When CoPO$_{4}$ (space group #63) is calculated with r2SCAN+U, the NN P–O separation is 1.53 angstrom and the NN Co–O separation is 1.86 angstrom. We ran r2SCAN meta-GGA on CdAl$_{2}$SiO$_{6}$ (space group #15) and found that its NN Si–O separation is 1.62 angstrom, its NN Al–O separation is 1.77 angstrom and its NN Cd–O separation is 2.29 angstrom. When Mn$_{2}$RhIr (space group #139) is calculated with r2SCAN meta-GGA, the NN Mn–Ir separation is 2.64 angstrom and the NN Mn–Rh separation is 2.64 angstrom. When Hf$_{2}$PtSi$_{2}$ (space group #127) is calculated with r2SCAN meta-GGA, the closest Si–Si contact distance is 2.33 angstrom, the NN Pt–Si separation is 2.49 angstrom and the NN Hf–Si separation is 2.70 angstrom. When Hf$_{4}$Mn$_{7}$Ge$_{6}$ (space group #229) is calculated with r2SCAN meta-GGA, the NN Mn–Ge separation is 2.51 angstrom and the NN Hf–Mn separation is 2.86 angstrom. When Gd$_{2}$TiO$_{5}$ (space group #62) is calculated with r2SCAN meta-GGA, the NN Ti–O separation is 1.81 angstrom and the NN Gd–O separation is 2.25 angstrom. We ran r2SCAN+rVV10 on C$_{14}$H$_{12}$CdN$_{4}$OS$_{2}$ (space group #15) and found that its NN N–H separation is 1.02 angstrom, its NN C–H separation is 1.08 angstrom, its NN C–N separation is 1.17 angstrom, its closest C–C contact distance is 1.39 angstrom, its NN C–O separation is 1.39 angstrom and its NN C–S separation is 1.64 angstrom. We ran r2SCAN+U on Mn$_{2}$UNpO$_{8}$ (space group #65) and found that its NN Np–O separation is 1.94 angstrom, its NN U–O separation is 1.95 angstrom and its NN Mn–O separation is 2.07 angstrom. When SrHfPt (space group P4/nmm) is calculated with r2SCAN meta-GGA, the NN Hf–Pt separation is 2.68 angstrom and the NN Sr–Pt separation is 3.41 angstrom. When Ba$_{2}$Pt$_{6}$ZnP (space group #166) is calculated with r2SCAN meta-GGA, the NN Pt–P separation is 2.36 angstrom, the NN Pt–Zn separation is 2.57 angstrom and the NN Ba–Pt separation is 3.35 angstrom. When CuAuSeS$_{3}$ (space group #11) is calculated with r2SCAN meta-GGA, the closest S–S contact distance is 2.10 angstrom, the NN Cu–S separation is 2.28 angstrom, the NN Au–S separation is 2.39 angstrom and the NN Cu–Se separation is 2.44 angstrom. When Li3Ag4Zn2 (space group P-3m1) is calculated with r2SCAN meta-GGA, the NN Ag–Zn separation is 2.70 angstrom, the NN Li–Ag separation is 2.70 angstrom and the closest Li–Li contact distance is 2.71 angstrom. We ran r2SCAN+rVV10 on Rb$_{2}$KCaCl$_{5}$ (space group #71) and found that its NN Ca–Cl separation is 2.58 angstrom, its NN Rb–Cl separation is 3.20 angstrom and its NN K–Cl separation is 3.72 angstrom. We ran r2SCAN+U on CrVO$_{3}$ (space group #148) and found that its NN V–O separation is 1.97 angstrom and its NN Cr–O separation is 1.98 angstrom. We ran r2SCAN meta-GGA on Sr$_{3}$PdGa$_{10}$O$_{20}$ (space group #12) and found that its NN Ga–O separation is 1.81 angstrom, its NN Pd–O separation is 1.98 angstrom and its NN Sr–O separation is 2.46 angstrom. We ran r2SCAN meta-GGA on Y$_{2}$NiPdAl$_{4}$ (space group #38) and found that its NN Ni–Al separation is 2.44 angstrom, its NN Pd–Al separation is 2.54 angstrom, its NN Y–Ni separation is 2.84 angstrom and its NN Y–Pd separation is 2.87 angstrom. When La$_{5}$Zn$_{2}$Al (space group #140) is calculated with r2SCAN meta-GGA, the NN La–Zn separation is 3.15 angstrom and the NN La–Al separation is 3.21 angstrom. When La2Ru2GeSi (space group P4mm) is calculated with r2SCAN meta-GGA, the NN Ru–Si separation is 2.43 angstrom, the NN Ru–Ge separation is 2.51 angstrom and the NN La–Ru separation is 3.07 angstrom. We ran r2SCAN meta-GGA on Ag2HgSF2 (space group Cmcm) and found that its NN Ag–F separation is 2.14 angstrom and its NN Hg–S separation is 2.39 angstrom. We ran r2SCAN meta-GGA on Ir2CrGa (space group P4/mmm) and found that its NN Ir–Ga separation is 2.61 angstrom and its NN Ir–Cr separation is 2.65 angstrom. When C$_{10}$H$_{20}$CuN$_{2}$O$_{6}$ (space group #14) is calculated with r2SCAN+rVV10, the NN H–O separation is 0.99 angstrom, the NN N–H separation is 1.02 angstrom, the NN H–C separation is 1.09 angstrom, the NN C–O separation is 1.25 angstrom and the NN N–Cu separation is 1.97 angstrom. When AgAu$_{2}$ (space group #164) is calculated with r2SCAN meta-GGA, the closest Au–Au contact distance is 2.80 angstrom and the closest Ag–Ag contact distance is 2.82 angstrom. When AgVAsO6 (space group C2/c) is calculated with r2SCAN meta-GGA, the NN As–O separation is 1.81 angstrom, the NN V–O separation is 1.81 angstrom and the NN Ag–O separation is 2.15 angstrom. We ran r2SCAN meta-GGA on La$_{4}$Rh (space group #6) and found that its NN La–Rh separation is 2.83 angstrom. When NaCd$_{2}$PuO$_{6}$ (space group #146) is calculated with r2SCAN+U, the NN Pu–O separation is 2.00 angstrom, the NN Cd–O separation is 2.22 angstrom and the NN Na–O separation is 2.28 angstrom. We ran r2SCAN meta-GGA on Co$_{5}$Ir (space group #59) and found that its closest Co–Co contact distance is 2.47 angstrom and its NN Co–Ir separation is 2.54 angstrom. We ran r2SCAN+U+rVV10 on V(BF$_{4}$)$_{2}$ (space group #12) and found that its NN B–F separation is 1.35 angstrom and its NN V–F separation is 2.08 angstrom. When CaZnFe(AsO$_{4}$)$_{2}$(O$_{2}$) (space group #2) is calculated with r2SCAN+U, the closest O–O contact distance is 1.31 angstrom, the NN As–O separation is 1.64 angstrom, the NN Fe–O separation is 1.97 angstrom, the NN Zn–O separation is 1.97 angstrom and the NN Ca–O separation is 2.27 angstrom. We ran r2SCAN+rVV10 on NaMgPuCl$_{6}$ (space group #163) and found that its NN Mg–Cl separation is 2.51 angstrom, its NN Pu–Cl separation is 2.72 angstrom and its NN Na–Cl separation is 2.81 angstrom. When TiPd$_{4}$Au$_{5}$ (space group #2) is calculated with r2SCAN meta-GGA, the NN Ti–Pd separation is 2.70 angstrom, the NN Pd–Au separation is 2.78 angstrom and the closest Au–Au contact distance is 2.79 angstrom. When Zr$_{3}$NiPtCuAl$_{3}$ (space group #174) is calculated with r2SCAN meta-GGA, the NN Ni–Al separation is 2.52 angstrom, the NN Cu–Al separation is 2.58 angstrom, the NN Pt–Al separation is 2.60 angstrom and the NN Zr–Ni separation is 2.72 angstrom. We ran r2SCAN meta-GGA on CsNa(NO3)2 (space group C2/c) and found that its NN N–O separation is 1.25 angstrom, its NN Na–O separation is 2.35 angstrom and its NN Cs–O separation is 3.07 angstrom.